DFT results

The recoil ejection of GaCl from the surface of bare amorphous InGaZnO4 plus 7.7 HCl/nm² (kick along the outward normal to the group GaCl as a whole with ligands that it shared with its neighbours, which has 3 Ga-O, 1 Ga-Cl and 1 Cl-Zn bonds to the surface and whose Ga lies 4.11 Å below the highest atom, 1.16 nm² cell at 0 K, one trajectory after a recoil of 12.54 eV) was studied in r2SCAN molecular dynamics (remark: may be off, as the trajectory didn't conserve energy well; a learned potential made the glass), where its increase in potential energy at t = 111.8 fs equals 5.22 eV, its increase in potential energy at t = 137.9 fs equals 6.04 eV, its increase in potential energy at t = 172.87 fs equals 6.79 eV, its increase in potential energy at t = 219.51 fs equals 7.97 eV, its increase in potential energy at t = 272.73 fs equals 8.05 eV and its increase in potential energy at t = 328.76 fs equals 8.07 eV.
One impact of a neutral 25 eV Ar atom on CH3-saturated Si(111), one CH3 per top Si (incident along the normal, aimed at a point 0.1 Å from the highest Si atom, on a line that passes 0.96 Å from H 2.3 Å above the top and 0.99 Å from H 2.3 Å above the top, slab at 0 K, depths below the host's highest atom, negative above it) was studied in r2SCAN molecular dynamics (remark: one trajectory, not a mean), where its increase in potential energy at t = 1.2 fs equals -0.01 eV, its increase in potential energy at t = 7.1 fs equals 0.25 eV, its increase in potential energy at t = 13.1 fs equals 2.43 eV, its increase in potential energy at t = 19.8 fs equals 8.32 eV, its increase in potential energy at t = 31.5 fs equals 11.26 eV and its increase in potential energy at t = 72.1 fs equals 10.85 eV.
Within r2SCAN molecular dynamics, one impact of a neutral 25 eV Ar atom on (100) face of Si0.5Ge0.5 with a dimer reconstruction of 2×1 periodicity and one chemisorbed chlorine per dimer atom (incident along the normal, aimed at a point 0.1 Å from the highest Si atom, on a line that passes 0.64 Å from Cl 1.9 Å above the top and 0.10 Å from Si at the top, slab at 0 K, depths below the host's highest atom, negative above it) (remark: one trajectory, not a mean) is found to have an increase in potential energy at t = 1.2 fs of -0.01 eV, an increase in potential energy at t = 7.1 fs of 0.07 eV, an increase in potential energy at t = 13 fs of 1.00 eV, an increase in potential energy at t = 19.3 fs of 6.22 eV, an increase in potential energy at t = 25.6 fs of 11.57 eV and an increase in potential energy at t = 29.6 fs of 8.63 eV.
One impact of a neutral 5 eV Cl atom on monolayer WS2 (incident along the normal, on a line that passes 0.49 Å from S at the top and 1.42 Å from W 1.6 Å below the top, slab at 0 K, depths below the host's highest atom, negative above it) was studied in r2SCAN molecular dynamics (remark: one trajectory, not a mean), where its increase in potential energy at t = 95.9 fs equals 1.37 eV, its increase in potential energy at t = 115 fs equals 2.10 eV, its increase in potential energy at t = 135.1 fs equals 2.17 eV, its increase in potential energy at t = 177 fs equals 1.86 eV and its increase in potential energy at t = 387.5 fs equals 2.17 eV.
One impact of a neutral 15 eV Ar atom on rearranged form of bare β-Si3N4(0001) (incident along the normal, aimed at a point 0.1 Å from the highest atom, which is N, on a line that passes 0.10 Å from N at the top and 1.47 Å from Si 0.6 Å below the top, slab at 0 K, depths below the host's highest atom, negative above it) was studied in r2SCAN molecular dynamics (remark: one trajectory, not a mean), where its increase in potential energy at t = 111.8 fs equals 5.26 eV, its increase in potential energy at t = 125.8 fs equals 4.57 eV, its increase in potential energy at t = 139.8 fs equals 3.74 eV, its increase in potential energy at t = 153.8 fs equals 3.61 eV and its increase in potential energy at t = 195.8 fs equals 2.96 eV.
The recoil ejection of AlF3 from the surface of fluorinated alpha-Al2O3 (1-102) bearing 8.2 on-top F/nm² and 8.2 bridge-bonded F/nm² (kick along the outward normal to the group AlF3 as a whole with ligands that it shared with its neighbours, which has 3 Al-O and 4 F-Al bonds to the surface and whose Al lies 1.57 Å below the highest atom, 1.22 nm² cell at 0 K, one trajectory after a recoil of 9.952 eV) was studied in r2SCAN molecular dynamics (remark: may be off, as the trajectory didn't conserve energy well), where its increase in potential energy at t = 159.21 fs equals 6.56 eV, its increase in potential energy at t = 201.02 fs equals 6.48 eV and its increase in potential energy at t = 248.85 fs equals 5.95 eV.
Within r2SCAN molecular dynamics, the recoil ejection of O from the surface of a-Si2N2O (NH2: 1.7 nm⁻², OH: 3.4 nm⁻², NH: 3.4 nm⁻²) (kick along the outward normal to the O atom, which has 2 O-Si bonds to the surface and lies 2.79 Å below the highest atom, 1.18 nm² cell at 0 K, one trajectory after a recoil of 17.06 eV) (remark: a learned potential made the glass) is found to have an increase in potential energy at t = 43.6 fs of 11.60 eV and an increase in potential energy at t = 52.6 fs of 11.79 eV.
Within r2SCAN molecular dynamics, one impact of a neutral 50 eV Ar atom on clean Mo(110) (incident along the normal, on a line that passes 1.56 Å from Mo at the top and 1.68 Å from Mo at the top, slab at 0 K, depths below the host's highest atom, negative above it) (remark: one trajectory, not a mean) is found to have an increase in potential energy at t = 134 fs of 34.10 eV, an increase in potential energy at t = 178.3 fs of 26.37 eV and an increase in potential energy at t = 644.8 fs of 13.06 eV.
One impact of a neutral 15 eV Ar atom on monolayer WSe2 (incident along the normal, aimed at a point 0.1 Å from the highest atom, which is Se, on a line that passes 0.10 Å from Se at the top and 1.81 Å from W 1.7 Å below the top, slab at 0 K, depths below the host's highest atom, negative above it) was studied in r2SCAN molecular dynamics (remark: one trajectory, not a mean), where its increase in potential energy at t = 1.3 fs equals -0.01 eV, its increase in potential energy at t = 8.9 fs equals 0.07 eV, its increase in potential energy at t = 16.6 fs equals 0.89 eV, its increase in potential energy at t = 25 fs equals 5.47 eV, its increase in potential energy at t = 31.4 fs equals 10.45 eV and its increase in potential energy at t = 49.9 fs equals 7.40 eV.
Within r2SCAN molecular dynamics, the recoil ejection of Zn from the surface of rearranged form of fluorinated wurtzite ZnO(10-10), with F (kick along the outward normal to the Zn atom, which has 4 Zn-F and 1 Zn-O bonds to the surface and lies 1.34 Å below the highest atom, 1.34 nm² cell at 0 K, one trajectory after a recoil of 4.854 eV) (remark: may be off, as the trajectory didn't conserve energy well) is found to have an increase in potential energy at t = 15.32 fs of 0.95 eV, an increase in potential energy at t = 33 fs of 1.57 eV, an increase in potential energy at t = 50.99 fs of 2.44 eV, an increase in potential energy at t = 74.99 fs of 2.94 eV, an increase in potential energy at t = 104.99 fs of 3.54 eV and an increase in potential energy at t = 152.99 fs of 3.55 eV.
Within r2SCAN molecular dynamics, the recoil ejection of O from the surface of fluorinated monoclinic HfO2(-111), with 18.3 F per nm² (kick along the outward normal to the O atom, which has 4 O-Hf bonds to the surface and lies 2.94 Å below the highest atom, 1.31 nm² cell at 0 K, one trajectory after a recoil of 18.95 eV) is found to have an increase in potential energy at t = 48.35 fs of 15.18 eV, an increase in potential energy at t = 66.13 fs of 16.13 eV, an increase in potential energy at t = 89.08 fs of 14.82 eV, an increase in potential energy at t = 115.1 fs of 13.39 eV and an increase in potential energy at t = 142.24 fs of 14.88 eV.
Within r2SCAN molecular dynamics, the recoil ejection of As from the surface of pristine GaAs(110) (kick 50° from the outward normal at a random open azimuth to the As atom, which has 3 As-Ga bonds to the surface and is outermost, 1.35 nm² cell at 0 K, one trajectory after a recoil of 10.06 eV) is found to have an increase in potential energy at t = 15.84 fs of 1.72 eV, an increase in potential energy at t = 32.37 fs of 3.23 eV, an increase in potential energy at t = 48.48 fs of 4.27 eV, an increase in potential energy at t = 65.7 fs of 4.72 eV, an increase in potential energy at t = 86.68 fs of 4.96 eV and an increase in potential energy at t = 112.17 fs of 5.19 eV.
The recoil ejection of CuI from the surface of I-modified Cu(111) (4.6 I nm⁻² added to the bare surface) (kick along the outward normal to the group CuI as a whole with ligands that it shared with its neighbours, which has 9 Cu-Cu and 2 I-Cu bonds to the surface and whose Cu lies 2.22 Å below the highest atom, 0.66 nm² cell at 0 K, one trajectory after a recoil of 6.109 eV) was studied in r2SCAN molecular dynamics, where its increase in potential energy at t = 22.85 fs equals 0.58 eV, its increase in potential energy at t = 46 fs equals 1.27 eV, its increase in potential energy at t = 65.97 fs equals 1.81 eV, its increase in potential energy at t = 91.13 fs equals 2.46 eV, its increase in potential energy at t = 124.14 fs equals 3.18 eV and its increase in potential energy at t = 150.96 fs equals 3.49 eV.
The recoil ejection of F from the surface of (100) germanium substrate, originally bare with buckled dimers in a p(2×2) pattern, that has taken up 1.6 × 10¹⁴ HF/cm² (kick along the outward normal to the F atom, which has 1 F-Ge bond to the surface and is outermost, 1.28 nm² cell at 0 K, one trajectory after a recoil of 5.227 eV) was studied in r2SCAN molecular dynamics, where its increase in potential energy at t = 7.75 fs equals 1.30 eV, its increase in potential energy at t = 16.65 fs equals 2.61 eV, its increase in potential energy at t = 27.15 fs equals 3.41 eV, its increase in potential energy at t = 40.65 fs equals 3.89 eV and its increase in potential energy at t = 55.65 fs equals 4.15 eV.